Computed values

1. diffusion of the pair of substitutional Cu and a vacancy on Al sites along the Σ5 (310)[001] symmetric tilt grain boundary in L12 Al3Sc: RPBE (remark: not checked against measurements) segregation energy referenced to the identical defect in bulk Al₃Sc (negative values favor segregation) -1.45 eV